Computed values

[r²SCAN] non-crystalline InGaZnO4 formed by cooling at 270 kelvin per picosecond, O atom (bonded to 2 In, 1 Ga and 1 Zn; 3.44 Å from the defect) at interstitial H (charge -1; as a hydroxyl; nearest metals Zn at 2.3 Å, In at 2.5 Å, In at 2.6 Å, In at 2.7 Å and In at 2.9 Å) (remark: such values missed their lab check; a learned potential made the glass; metals trap two of the electrons, and in HSE06 such forms are almost never as stable as charge +1): NQCC C_Q for ¹⁷O = 5.02 MHz, quadrupolar asymmetry = 0.24